Calculations on an O atom (in C5H13AlO; bonded to C and Al, and to Si of the surface) of reacted AlMe2(OiPr) (inserted into a surface Si-O bond) on SiO$_{2}$ (amorphous, dried, strained and exposed Si, free OH: 1.4/nm²) (coverage 0.69 per nm²) with r2SCAN ΔSCF on r2SCAN+rVV10 geometries (remark: its lab check passed, but had no case like this; one small patch, and a learned potential made the glass; the surface is metastable, as it has a lower form; other products may be lower) yield an E$_{B}$(O 1s) (adsorbate-free surface E$_{vac}$ = 0, calibrated to one experimental line) of 539.21 eV, an O 1s core-level shift with respect to the substrate line of 1.04 eV, an O 1s XPS shift due to initial-state effects, measured from the substrate's own peak of 1.34 eV and a ΔBE_final(O 1s) vs. substrate peak of -0.30 eV.